Task: estimate the optB86b-vdW on r2SCAN geometries result for dissolved Zr in dinickel silicide (#62) (rich limits from the elemental reference phases or the onset of spontaneous vacancy formation, neglecting secondary compound phases) (remark: the same calculation in r2SCAN missed its lab check; this route is in doubt).
Answer: activation energy for Ni-vacancy-mediated diffusion at equilibrium under Ni-rich conditions, referenced to the most stable site 3.87 eV and Q (V_Ni mechanism, equilibrium, Si-rich, from the most stable site) 1.70 eV